Calculated properties

We ran DFT (r2SCAN) on Ba2SiGeTe6 [P-1] (P-1 order with 100% unlike pairs) and found that its ΔE_f is -0.86 eV atom⁻¹.
When Sr2GeS3 [C2/c] is calculated with DFT (PBEsol), the ΔE_f is -1.51 eV atom⁻¹.
When Cs2Na3Br5 [C2/m] is calculated with DFT-LDA (remark: doubtful: it includes the strain energy of another functional's geometry), the ΔE_f is -1.87 eV atom⁻¹.
We ran MACE-MPA-0 (machine-learned potential) on Ta3Ir4Ti [P4/mmm] and found that its ΔE_f is -0.66 eV atom⁻¹.
When La2NiCu [P21/m] is calculated with OFR2 (remark: doubtful: it includes the strain energy of another functional's geometry), the ΔE_f is -0.24 eV atom⁻¹.
We ran rVV10 on HT-TiPtGe [Pnma] (remark: doubtful: it includes the strain energy of another functional's geometry) and found that its ΔE_f is -0.67 eV atom⁻¹.
When CdHgSSe [Ima2] is calculated with PBEsol+D3 (remark: doubtful: it includes the strain energy of another functional's geometry), the ΔE_f is -0.39 eV atom⁻¹.
When Zr5W3 [P4/mmm] is calculated with DFT-LDA (remark: doubtful: it includes the strain energy of another functional's geometry), the ΔE_f is 0.17 eV atom⁻¹.
We ran DFT (r2SCAN) on Au2CdSiS2Se2 [C2] and found that its ΔE_f is -0.36 eV atom⁻¹.
When MoCrGaC [P-3m1] is calculated with DFT (PBEsol), the ΔE_f is -0.18 eV atom⁻¹.
When Zr2ScNi3 [Immm] is calculated with DFT (PBEsol), the ΔE_f is -0.43 eV atom⁻¹.
We ran MACE-MPA-0 (machine-learned potential) on PbZn6Te7 [R3m] and found that its ΔE_f is -0.45 eV atom⁻¹.
When ScAgNiGa [P-6m2] is calculated with DFT (r2SCAN), the ΔE_f is -0.41 eV atom⁻¹.
We ran MS-B86bl on MgGe2 [I4/mmm] and found that its ΔE_f is 0.02 eV atom⁻¹.
We ran hybrid DFT (HSE06) on Zr6AlSnC2 [Fm-3m] (remark: doubtful: it includes the strain energy of another functional's geometry) and found that its ΔE_f is -0.64 eV atom⁻¹.
We ran MS2 on chalcopyrite silver aluminum sulfide [I-42d] (remark: doubtful: it includes the strain energy of another functional's geometry) and found that its ΔE_f is -0.81 eV atom⁻¹.
We ran hybrid DFT (HSE06) on Mg2LaZnSb3 [P63/mmc] and found that its ΔE_f is -0.70 eV atom⁻¹.
We ran hybrid DFT (HSE06) on Mn2Pt10AsP [I4/mmm] (FM state) and found that its ΔE_f is -0.62 eV atom⁻¹.
When Ca2MgNi4Al3 [P-4m2] is calculated with MACE-MPA-0 (machine-learned potential), the ΔE_f is -0.36 eV atom⁻¹.
When SrYFe2O5 [P4/mmm] is calculated with r2SCAN+rVV10, the ΔE_f is -2.57 eV atom⁻¹.
We ran DFT (PBEsol) on Rb2Te5 [C2/m] and found that its ΔE_f is -0.52 eV atom⁻¹.
We ran r2SCAN+rVV10 on MgZnPbCrO6 [R3] (remark: doubtful: it includes the strain energy of another functional's geometry) and found that its ΔE_f is -1.82 eV atom⁻¹.
We ran hybrid DFT (HSE06) on Ti6Al2O [Fm-3m] and found that its ΔE_f is -0.90 eV atom⁻¹.
When Sc4AsTe4 [C2/m] is calculated with hybrid DFT (HSE06), the ΔE_f is -1.49 eV atom⁻¹.